Computed values

At the LAK on r2SCAN geometries level, a Ga atom (bonded to 4 O; 3.55 Å from the defect) (the lower in coupling of 2 such) at interstitial H (charge +1; as a hydroxyl; nearest metals Zn at 2.4 Å, In at 2.7 Å, Zn at 2.9 Å, Ga at 3.0 Å and Zn at 3.0 Å) in a-InGaZnO<sub>4</sub> (cooling rate 3 K/ps) (remark: such values missed their lab check; a learned potential made the glass; includes a lasting rearrangement of the glass; the sign means little, as η is near 1) shows a quadrupole interaction constant C_Q of the ⁷¹Ga nucleus of -20.1 MHz.